First-principles data

With HSE06, we obtain for Nb in Cccm a density of states within about 0.2 eV of the Fermi level of 0.752 states/eV per atom.
With r2SCAN, we obtain for AcCsTe2 in R-3m a lattice constant a of 4.908 Å, a lattice constant c of 26.88 Å, a density of 5.466 g/cm³, a mean distance to the nearest neighbour of 3.496 Å and a mean distance from Cs to its 6 nearest neighbours of 3.889 Å.
Calculations on ZnRh3Ag2 in P4/mmm (constrained to the Ag2Cu3Zn lattice) with v2-sregTM yield a density of states within about 0.2 eV of the Fermi level of 1.238 states/eV per atom, a spin polarisation near the Fermi level of -23.30 % and a largest spin moment on one atom of 0.627 μB.
Calculations on Hg3Mg3S4Se2 in P3m1 with HSE06 yield a computed band gap of 0.88 eV.